Q: What does vdW-DF-C09 give for V₁₁Ir (Immm, no. 71) (remark: doubtful: it includes the strain energy of another functional's geometry)?
A: The E_form is -0.20 eV per atom.

Q: What does LDA give for the (110) surface of SrCaMgAsSb (Cmc21) (8.7 Å film) (remark: doubtful: it includes the strain energy of another functional's geometry)?
A: The surface energy is 1.02 J m⁻².

Q: What does PBEsol give for a neutral Pd vacancy in a sheet of PdCl2 (36-atom cell)?
A: The calculated ε(lowest unoccupied) − ε(highest occupied) is 0.185 eV.

Task: estimate the HSE06 result for P on the Se site (P_Se) (site 2 of 3) in La₃MnGaSe₇ (P6₃, no. 173) (1 out of 28) (remark: not the ground state; doubtful: it includes the strain energy of another functional's geometry).
Answer: substitutional energy 2.70 eV